Simulation summary

amorphous InGaZnO4 generated with a cooling rate of 270 K/ps, Ga atom (bonded to 4 O; 3.14 Å from the defect) at interstitial H (charge -1; as H on metal; nearest metals Ga at 1.7 Å, In at 2.0 Å, In at 2.7 Å, Ga at 3.1 Å and Ga at 3.1 Å) by r2SCAN (remark: such values missed their lab check; a learned potential made the glass; usually not the lowest form at this charge) -> ⁷¹Ga NMR quadrupolar coupling parameter C_Q 15.7 MHz, EFG asymmetry parameter η 0.26
amorphous In-Ga-Zn oxide (In:Ga:Zn = 1:1:2), Ga atom (bonded to 4 O; 3.05 Å from the defect) at an O vacancy (charge 0; the missing O was bonded to 2 In and 2 Zn; nearest metals Zn at 1.7 Å, In at 2.2 Å, In at 2.6 Å, Zn at 3.0 Å and Ga at 3.1 Å) by LAK on r²SCAN geometries (remark: such values missed their lab check; a learned potential made the glass) -> ⁷¹Ga NMR quadrupolar coupling parameter C_Q 11.9 MHz